Calculated properties

When F_O in amorphous In-Zn oxide (In:Zn = 1:3) (substituting for O that had Zn neighbors at 1.95, 1.99 and 2.04 Å and one In at 2.08 Å, Fermi energy at the conduction band edge, with respect to ½F₂ and ½O₂) is calculated with HSE06 (remark: a learned potential made the glass; not checked against measurements; one site in one model; may include the glass's own relaxation; includes a lasting rearrangement of the glass), the ΔEf (charge +1) is -1.62 eV.

When adsorbed PFO on Pt(111) is calculated with RPBE//rev-vdW-DF2 (remark: the same calculation in rev-vdW-DF2 missed its lab check), the energy of formation from H₂O(g), PH₃(g), HF(g) and H₂(g) is -1.39 eV.

We ran r2SCAN+rVV10//rev-vdW-DF2 on cyclo[C(CH3)CH2CH2CH2CH2] adsorbed on Rh(100) (remark: the same calculation in rev-vdW-DF2 missed its lab check) and found that its formation energy relative to CH₄(g) and H₂(g) is 4.01 eV.

When CH₂OH adsorbed on Ru(0001) with an O precoverage of 5.9 nm⁻² (in-plane cell area 1.02 nm²) is calculated with r2SCAN+rVV10//rev-vdW-DF2 (remark: the same calculation in rev-vdW-DF2 missed its lab check on clean surfaces), the E_f [CH₄(g)/H₂O(g)/H₂(g) reference] is 1.00 eV and the E_ads − E_ads(clean surface), positive if weaker is 0.27 eV.

We ran HISS on an interstitial H defect in the near-interface region of an Al₂O₃/4H-SiC(0001) stack (2.4 Å into the amorphous Al2O3 from interface 2, the C face, (000-1), of 4H-SiC against Al2O3, bonded to 1 O at charge +1, bonded to 2 Al at charge -1, Fermi level at the VBM of 4H-SiC, against H2 molecules) (remark: one site in one model; the H stays a proton, with its electrons on the stack's own atoms; not checked against measurements) and found that its ΔEf, charge state 0 is 2.50 eV.

We ran HSE06 on near-interface Zn_Al in an a-Al₂O₃/a-In₃GaZn₂O₈ stack (2.3 Å into the amorphous Al2O3 from interface 2, at a site bonded to 4 O, Fermi level at the VBM of amorphous In3GaZn2O8, against hcp Zn and fcc Al) (remark: one site in one model; a hybrid's energy for a metal is a doubtful reference; not checked against measurements) and found that its ΔEf, charge state 0 is 6.06 eV and its ΔEf, charge state -1 is 6.69 eV.

When a Si monovacancy near the interface between Si₂N₂O and Si(001) (in Si, 5.2 Å from interface 1, site coordinated by 4 Si, EF at the Si VBM, chemical potential referenced to Si) is calculated with HISS (remark: one site in one model; not checked against measurements), the ΔEf, charge state +2 is 3.79 eV and the ΔEf, charge state 0 is 3.79 eV.

When O at an interstitial site in amorphous Ga-Zn oxide (Ga:Zn = 2:1 at. ratio) (at a site where it rests at charge 0 as a peroxide ion, with O bonded to Ga at 1.95 Å, Zn at 2.03 Å, Ga at 2.03 Å, and O bonded to Ga at 1.99 Å, Zn at 2.22 Å, Fermi level at the conduction band minimum, against ½O2) is calculated with HISS (remark: a learned potential made the glass; not checked against measurements, and a related check on crystals missed; one site in one model), the ΔEf (charge 0) is 1.47 eV.

We ran r2SCAN+rVV10//rev-vdW-DF2 on Rh(CH2CHCH2) adsorbed on Al/Rh-terminated RhAl(110) precovered with 11.9 Al per nm² (1.01 nm² cell) (remark: the same calculation in rev-vdW-DF2 missed its lab check on clean surfaces) and found that its ΔEf (vs. Rh(s), CH₄(g), H₂(g)) is 0.79 eV.

We ran r2SCAN+rVV10//rev-vdW-DF2 on SiIOC(CH3)(CHC(CH3)(O)) adsorbed on Sc/Si-terminated ScSi(010) (axes c < a < b) (remark: the same calculation in rev-vdW-DF2 missed its lab check; some starts fell apart, so it may be short-lived) and found that its formation energy with respect to gaseous CH₄, H₂O, SiH₄, HI and H₂ is 1.21 eV.

When oxygen vacancy in amorphous indium–magnesium oxide (In:Mg atomic ratio 5:1) (averaged over sites, Fermi level at EC, chemical potential from ½O₂) is calculated with HSE06 (remark: a learned potential made the glass; not checked against measurements; some of its traps are shallow in r2SCAN, and may ionise in a larger cell), the ΔEf (charge 0) is 3.29 eV.

We ran HISS on interstitial C near the interface of amorphous HfO2 on amorphous In3GaZn2O8 (0.9 Å into the amorphous In3GaZn2O8 from interface 2, bonded to 3 O at charge +4, bonded to 1 In + 2 O at charge +2, Fermi level at the VBM of amorphous In3GaZn2O8, against graphite) (remark: one site in one model; includes a wider rearrangement of the stack; not converged with the cell's size; not checked against measurements) and found that its ΔEf, charge state +3 is -5.65 eV.